Calculated properties

- AuPb₂Sn₂ intermetallic (Ccc2): DFT (PBEsol) heat of formation -0.1 eV atom⁻¹
- KLaHf₂O₆ (potassium lanthanum hafnium oxide) (I-42m): r2SCAN meta-GGA (remark: doubtful) heat of formation -3.6 eV atom⁻¹
- WMoN₂ (tungsten molybdenum nitride) (Pmm2): DFT (PBEsol) heat of formation -0.4 eV atom⁻¹
- WMo₂S₅Se (P3m1): rVV10 (remark: doubtful: it includes the strain energy of another functional's geometry) heat of formation -0.8 eV atom⁻¹
- CuBiSe₂ (copper bismuth selenide) (P3m1): SevenNet-l3i5 (machine-learned potential) heat of formation -0.1 eV atom⁻¹; vs expt.: CuBiSe2 (phase not stated): formation enthalpy = -105.9 kJ/mol (298 K, EMF)
- Zr₅SiN₈ (I-4): DFT (PBEsol) heat of formation -1.4 eV atom⁻¹
- HfSTe (P-3m1): r2SCAN meta-GGA (remark: doubtful: it includes the strain energy of another functional's geometry) heat of formation -1.2 eV atom⁻¹
- Ga₃InSeS₃ (P3m1): optB88-vdW heat of formation -0.7 eV atom⁻¹
- Sr2HfZrO6 (P4mm): DFT (PBE) (remark: doubtful: it includes the strain energy of another functional's geometry) heat of formation -3.5 eV atom⁻¹
- Mg₄Se₃Te (P3m1): DFT (PBEsol) heat of formation -1.1 eV atom⁻¹
- CdZnO₂ (cadmium zinc oxide) (R3m): DFT (PBEsol) heat of formation -1.2 eV atom⁻¹
- Cs₂AuBiBr₆ (cesium gold bismuth bromide) (P4/mmm): DFT (PBE) heat of formation -1.1 eV atom⁻¹
- Ba₂Hf₂Bi₃Br₃ (barium hafnium bismuth bromide) (P-6m2): DFT (PBEsol) heat of formation -1.0 eV atom⁻¹
- InGaAlN3 (P3m1): DFT-LDA (remark: doubtful: it includes the strain energy of another functional's geometry) heat of formation -1.0 eV atom⁻¹
- Ti₅WC₃ (titanium tungsten carbide) (Cm): PW91 (remark: doubtful: it includes the strain energy of another functional's geometry) heat of formation -0.6 eV atom⁻¹
- CoFeGeO₄ (Pnma): PBE+U heat of formation -1.8 eV atom⁻¹